First-principles data

Ag impurity at the Sigma 3 (111) symmetric tilt boundary about [1-10] in bcc W, substituting on the most open W site, one solute atom per 0.70 nm² / r2SCAN (remark: this method missed its lab check) / segregation energy from a substitutional site in bulk W (negative if bound) -1.44 eV